Crystal & Space group & Functional & Remark & Enthalpy of mixing ΔH$_{mix}$ from the P21/m end members Ba$_{2}$SiS$_{4}$ and Ba$_{2}$SnS$_{4}$ [meV per atom] \\
\hline
Ba$_{4}$SnSiS$_{8}$ & Pm & r²SCAN & doubtful: the cell and its end members may not have kept one structure & 8.274 \\